Simulation summary

Formula  Symmetry  Theory  Mean atomic volume [Å³/atom]
Li3Cu4CoO8  C2/m  r²SCAN+U  8.9